First-principles data

Ge(110) [Fd-3m]/LaGaO3(100) [Pnma] heterojunction; r2SCAN+rVV10 with HSE06 band edges; valence band offset ΔE_v (positive if lower in the substrate) 4.71 eV; conduction band offset ΔE_c (positive if lower in the substrate) -0.122 eV